orthorhombic BaGd₂NiO₅ in Immm by r²SCAN+U → VB1–VB2 splitting in the spin channel of the VBM 0.30 eV
Y2Ir3Ge4 in Cmce by DFT (r2SCAN) → resistivity–mean free path product along the worst axis 33.5 ×10⁻¹⁶ Ω m²